Calculated properties

According to PBEsol, rhombohedral CdZnSe₂(112̄0) in R3m, No. 160 (10.3-Å-thick slab) has a γ_surf of 0.3 J m⁻².
According to r2SCAN, ThIrCd in P-62m has an enthalpy of formation of -0.7 eV/atom.